{"formula": "SiI3OCH3* dissociation to SiI2OCH3* + I* over Si-terminated HfSi(210) (lattice constants b < c < a)", "xc": "rev-vdW-DF2", "remark": "it probably has a faster way to split", "transition-state Si–I bond length for the bond being broken [Å]": 3.70, "TS imaginary mode frequency with a frozen slab (absolute value) [1/cm]": 57, "net QTAIM charge on the adsorbate in the transition state [e]": -0.95, "ZPE correction to the forward barrier [eV]": -0.01}